Computed values

Formula & Case & Theory & Remark & Charge state of lowest formation energy for E$_{F}$ from E$_{v}$ to E$_{c}$ of 4H-SiC [e] \\
\hline
O vacancy near the interface of nitrided SiO2 on 4H-SiC(11-20) & 2.0 Å deep in the a-SiO$_{2}$ layer measured from interface 1, bonded to 2 Si & TASK & one site in one model; shallow levels aren't counted & 0.00 \\